Calculated properties

According to r²SCAN, defect chalcopyrite mercury selenogallate has an electron band mass of 0.14 m0.

According to GGA-PBE, GaHfN$_{2}$F [P$\bar{6}$m2] has an electron band mass of 0.21 m0.

At the GGA-PBE level, Hf2GeSiO8 [I-4] (+2% biaxial strain in the (100) plane) shows an electron band mass of 1.17 m0.

At the GGA-PBEsol level, ordered SnS$_{0.5}$Se$_{1.5}$ [C2] shows an electron band mass of 0.18 m0.

Measurements on SiO2 (amorphous) find an electron mass of 0.5 m_e (film, tunnelling effective mass, thermally grown thin oxide, Fowler-Nordheim tunnelling). According to GGA-PBEsol, β-tridymite SiO2 [P63/mmc] has an electron band mass of 0.58 m0.

According to GGA-PBEsol, Ge$_{2}$Bi$_{2}$S$_{5}$ [Cm] has an electron band mass of 0.20 m0.

At the vdW-DF-C09 level, ordered W$_{0.5}$Mo$_{0.5}$O$_{3}$ [Pmc2$_{1}$] shows an electron band mass of 0.77 m0.

At the rev-vdW-DF2 level, Sn$_{2}$SbVO$_{6}$ [Amm2] (remark: doubtful) shows an electron band mass of 0.41 m0.